According to DFT (r2SCAN), orthorhombic Rb₂AuCl (space group Cmcm, orthorhombic) has a lowest optical phonon at the zone centre (negative if imaginary) of 23.48 cm⁻¹.

At the DFT (r2SCAN) level, tetragonal Al₂BP₂As (space group I4̄m2, tetragonal) (-1.6% biaxial strain parallel to (001)) shows a volume of 18 Å³/atom.

According to DFT (PBEsol), Mg3N2 (space group P63/mmc) has a volume of 13 Å³/atom.

According to DFT (LDA), cubic HfGa₇ (space group Fm3̄m, cubic) has an energy of formation of -0.1 eV/atom.

According to DFT (r2SCAN), orthorhombic InGa₃As₂P₂ (space group Amm2, orthorhombic) has a lowest optical phonon at the zone centre (negative if imaginary) of 52.56 cm⁻¹, a mean lattice thermal conductivity at 300 K of 26.04 W/(m K) and a mean lattice thermal conductivity at 300 K with a single isotope of each element of 26.43 W/(m K).

According to BEEF-vdW, monoclinic V₅Ni (space group P2/m, monoclinic) (+1.5% biaxial strain parallel to (001)) has a density of states within about 0.2 eV of the Fermi level of 1.329 states/eV per atom, an energy relative to the unstrained cell of 4.281 meV/atom and a mean in-plane stress, positive in tension of 3.519 GPa.

According to DFT (r2SCAN), rhombohedral ordered In₀.₄Ga₀.₆Sb (space group R3m, rhombohedral) has an energy of formation of -0.2 eV/atom.

According to r2SCAN+D3(BJ)-ATM, monoclinic Mg₂ZrTiO₆ (space group C2/m, monoclinic) (remark: doubtful) has a mean electron mass of 1.00 m_e.

At the DFT (LDA) level, monoclinic Cd₄ZnSTe₄ (space group Cm, monoclinic) (remark: doubtful: it includes the strain energy of another functional's geometry) shows an energy of formation of -0.4 eV/atom.

According to DFT (r2SCAN), rhombohedral Hf₂ZrN₂ (space group R3m, rhombohedral) has a resistivity from phonons at 300 K (in the basal plane) of 108.7 μΩ cm, a resistivity from phonons at 300 K (along c) of 78.85 μΩ cm, an electron-phonon coupling constant λ of 0.873 and an electrons' mean free path at 300 K of 2.168 nm.

According to BEEF-vdW, monoclinic In₄AlSb₂P₃ (space group Cm, monoclinic) has a volume of 29 Å³/atom.

At the DFT (PBEsol) level, tetragonal BaYF₅ (space group P4/mmm, tetragonal) (-1.5% biaxial strain parallel to (001)) (remark: without LO-TO splitting) shows a top optical phonon of 430 cm-1.

At the r2SCAN+SOC level, NbTiSi4 (space group C2/m) shows a density of states within about 0.2 eV of the Fermi level of 0.439 states/eV per atom.

At the DFT (PBEsol) level, ScAsSe3 (space group P21/m) shows a transverse speed of sound in a polycrystal of 2.059 km/s and an elastic Debye temperature of 237.1 K.

At the optB88-vdW level, rutile SnO2 (space group P42/mnm) (+1% biaxial strain in the (100) plane) shows an energy relative to the unstrained cell of 1.840 meV/atom and a mean in-plane stress, positive in tension of 2.460 GPa.

According to mBEEF, SrNiSi2 (space group R3m) has an energy of formation of -0.4 eV/atom.